{"compound": "Zn–O cleavage by H₃PO₄(aq) in Zn(OH)(H₂O)₂–OGa(OH)₂(H₂O) (In, Ga, Zn or Sn oxide model cluster, e.g. for IGZO or ITO)", "system": "3 further explicit waters, etchant at 1 mol/L, a path on which the metal first binds the new group", "method": "r²SCAN-D4/SMD//B3LYP-D4", "remark": "this method missed its lab check; includes the metal's uptake of water; the metal may hold too few waters; forms with a further bridge, which can be much lower, were left out", "relative Gibbs energy of the pre-reactive complex (25 °C, separated reactants as zero) [kJ/mol]": -63.7, "Gibbs free energy of the first transition state (Zn-O bond formation) relative to the separated reactants at 25 °C [kJ/mol]": -52.3, "free energy at 25 °C of the intermediate with the bond unbroken and a new non-aqua ligand on the metal centre, relative to the isolated reactants [kJ/mol]": -81.5, "Gibbs free energy change from the separated reactants to the product complex at 25 °C [kJ/mol]": -73.1}
{"compound": "V_O near the amorphous-Al₂O₃/ZnO(112̄0) interface", "system": "0.8 Å into the amorphous Al2O3 from interface 2, at a site bonded to 2 Al + 1 Zn", "method": "DFT-r2SCAN", "remark": "one site in one model; includes a wider rearrangement of the stack; not converged with the cell's size; a lower structure may be missing; the same calculation in HSE06 missed its lab check", "effective correlation energy U (negative for negative-U behavior), charge state +1 [eV]": -1.26}
{"compound": "gas-phase dissociation Co(vtms)(CO)2(NO) → Co(vtms)(CO)(NO) + CO", "system": "vtms: vinyltrimethylsilane", "method": "r²SCAN-D4//ωB97X-D3(BJ)", "remark": "not checked against measurements", "bond strength (BDE, 0 K) [eV]": 1.42}
{"compound": "α-quartz SiO₂", "system": "substitutional Zr impurity at the Si site next to Li in an interstitial position, net spin 1 μB at charge 0 and 0 μB at charge -1", "method": "DFT-r2SCAN", "remark": "one vibration describes it poorly; from an extrapolated curve; such values missed their lab check", "electron–phonon coupling strength (Huang–Rhys factor) in charge state -1, from the geometry of charge state 0": 57}
{"compound": "amorphous oxide of In and Ga in the atomic ratio 1:5", "system": "In atom (bonded to 5 O at 2.09 to 2.20 Å), defect-free, quenched sample 8", "method": "r²SCAN with semicore states", "remark": "such values missed their lab check, which had only other elements; a learned potential made the glass; the sign means little, as η is near 1", "indium-115 quadrupolar coupling C_Q [MHz]": 272}
{"compound": "bilayer of HfSSe (S-Hf-Se from the bottom) sliding from AbC AcB to AbC BaC stacking", "system": "sites lettered from the bottom, anions in capitals", "method": "DFT (LDA)", "remark": "not checked against measurements", "lattice const. (fixed to the 1L value) [Å]": 3.618, "change in the electrostatic potential offset (upper vacuum plateau minus lower) [mV]": -156.8, "switchable P_2D (half the absolute change in vertical dipole per area) [pC/m]": 0.694, "sliding energy barrier per unit cell out of AbC BaC stacking [meV per unit cell]": 14.38, "area-normalised sliding barrier from the AbC BaC stacking [meV Å⁻²]": 1.268, "sliding energy barrier per unit cell out of AbC AcB stacking [meV per unit cell]": 8.47}
{"compound": "elementary step Ir(acac)2* → Ir(CH₃C(O)CHC(CH₂)O)(acac)* + H* over Ir(100)", "system": "acac: acetylacetonate", "method": "rev-vdW-DF2", "remark": "the barrier may be far too high, as the path may not begin at the reactant's lowest pose", "breaking C-H bond distance at the TS [Å]": 1.29, "rigid-slab imaginary frequency at the first-order saddle point, given as a positive number [cm⁻¹]": 288, "net QTAIM charge on the adsorbate in the transition state [e]": -0.20, "ΔE_ZPE‡ for the forward reaction [eV]": -0.03}
{"compound": "the reaction Pt(CH3)3(Cp)* → Pt(cyclo[CCHCHCHCH])(CH3)3* + H* on Si-terminated PtSi(011) (axes b < a < c) precovered with 5.7 I per nm²", "system": "1.58 nm² cell", "method": "rev-vdW-DF2", "remark": "this method missed its lab check on clean surfaces' barriers; the layer rearranges into a higher form than its reference, and a lower one may exist; it binds differently on the clean surface", "ΔE_TS relative to the clean surface (gas-phase reference for both) [eV]": 1.63}
{"compound": "CuAu-I ordered GaInAs₂", "space_group": "No. 115", "system": "substitutional S impurity at the As site next to an In vacancy defect, an ordered alloy, in its lowest form at each charge", "method": "DFT-r2SCAN", "remark": "not checked against measurements", "lowest principal value of the force dipole tensor at defect charge q = -2, Fermi level at the top of the valence band (positive when it dilates the crystal) [eV]": -13.7, "intermediate principal value of the force dipole tensor (elastic dipole, positive for dilation of the crystal) in the -2 charge state, E_F at the valence band top [eV]": -13.5, "highest principal component of the elastic dipole tensor, P_max (charge state -2, Fermi level at the valence band maximum, positive for expansion of the host) [eV]": -5.6}
{"compound": "bare rutile SnO2(110)", "system": "ordered monolayer of the amine C4H11N (R-NH2 → RNH2*, R = butyl), 2.33 molecules per nm², 1 per cell", "method": "BEEF-vdW on rev-vdW-DF2 geometries", "remark": "not checked against measurements; sensitive to the slab's thickness", "per-molecule reaction energy ΔE_r (from the uncoated surface and gaseous reactant, ΔE_r < 0 favorable) [eV]": -1.74}
{"compound": "ZnO", "space_group": "No. 186", "system": "wurtzite structure, in tension along [2-1-13], other stresses relaxed", "method": "DFT-r2SCAN", "tensile Cauchy stress σ at a strain of 15% [GPa]": 17.6, "tensile Cauchy stress σ at a strain of 17.5% [GPa]": 19.8, "tensile Cauchy stress σ at a strain of 19% [GPa]": 20.2, "tensile Cauchy stress σ at a strain of 19.6% [GPa]": 20.2, "tensile Cauchy stress σ at a strain of 20% [GPa]": 20.2, "tensile Cauchy stress σ at a strain of 20.3% [GPa]": 20.1}
{"compound": "amorphous In-Ga-Zn oxide (In:Ga:Zn = 2:1:3)", "system": "O atom (bonded to 1 In and 2 Zn; 3.00 Å from the defect) at an O vacancy (charge 0; the missing O was bonded to 2 In, 1 Ga and 1 Zn; nearest metals In at 1.7 Å, Zn at 1.9 Å, Ga at 2.1 Å, In at 2.7 Å and Zn at 3.7 Å)", "method": "DFT-r2SCAN", "remark": "such values missed their lab check; a learned potential made the glass", "¹⁷O quadrupole coupling C_Q (eQV_zz/h) [MHz]": 4.36, "asymmetry η_Q of the quadrupole coupling tensor": 0.63}
{"compound": "polar o-phase (Pca21) Hf₀.₅Zr₀.₅O₂(001) with RuAl(110) top and bottom contacts shorted together", "system": "8 cation planes thick, ordered alloy, CsCl-type RuAl strained to fit the film, abrupt single-domain model, polarization counted from cubic fluorite, with 1 O added for each outermost cation at its top interface, polarized toward the top interface", "method": "spin-polarized r²SCAN+rVV10 on geometries relaxed without spin", "remark": "the same calculation in HSE06 missed its lab check", "electron SBH at the interface on the tail side of the polarization vector [eV]": 1.60, "n-type SBH (polarization into the interface) [eV]": 1.53, "E_F − E_V at the interface that the polarisation points away from [eV]": 3.01, "depth of the valence-band maximum below the electrode Fermi level (P toward the interface) [eV]": 3.09}
{"compound": "clean 2×1-reconstructed Si₀.₂₅Ge₀.₇₅(001) surface", "system": "band of the torsion of BH2 bonded to Si (one mode per cell) at the reacting site after the step BH3(g) → BH2* + H* (at the two atoms of one dimer (bare Si and bare Si)), 2.5 nm² cell", "method": "r²SCAN+rVV10", "remark": "the product may have lower forms", "harmonic normal-mode frequency [cm⁻¹]": 485, "harmonic frequency with H replaced by D [cm⁻¹]": 367}
{"compound": "AlN", "system": "substitutional Be impurity at the Al site next to a N vacancy defect, charge +1, spin 1/2, about Cs symmetry", "method": "DFT-HSE06", "total aluminum spin population [electrons]": 0.68, "total beryllium spin population [electrons]": 0.05, "total nitrogen spin population [electrons]": 0.27}
{"compound": "Si dopant at the fcc-Cu Σ27[11̄0](115) STGB", "system": "one solute atom per 1.00 nm²", "method": "RPBE", "remark": "only its sign in r2SCAN was checked against measurements", "Rice-Wang strengthening energy per solute atom (positive = strengthening, negative = embrittling), solute in its most stable site on either fracture surface [eV]": -0.12}